Computed values

When Hg substituting for In (site 1 of 3) in In3GaAl3P7 in R3m (1 in 9) is calculated with r2SCAN+SOC (remark: doubtful: it includes the strain energy of another functional's geometry), the energy of substitution is 1.54 eV.
When the (001) surface of Cs2IrOCl5 in Cmcm (12.9 Å film) is calculated with DFT (LDA) (remark: doubtful: it includes the strain energy of another functional's geometry), the surface energy γ is 0.17 J m⁻².
We ran EAM (force field) on Au₃Co₄CuNi₂Pt₆ in P1, #1 and found that its Hill shear modulus is 46.18 GPa, its E_VRH is 128.8 GPa, its maximum zone-centre vibrational frequency of the computational cell is 269.5 cm⁻¹, its enthalpy of mixing ΔH_mix from the C2/m end members Co₂Pt₃NiCu₂ and Co₂Pt₃NiAu₂ is -1.773 meV atom⁻¹, its isotropic Poisson ratio (VRH) is 0.394 and its longitudinal acoustic velocity (polycrystalline average) is 3.966 km/s.
When neutral Cᵢ in Zr-Cu-Al compound ZrCu₄Al₈ in Immm, #71 (26-atom simulation cell, with respect to the elemental phases) is calculated with r2SCAN+SOC (remark: doubtful: it includes the strain energy of another functional's geometry), the ΔEf is 0.76 eV.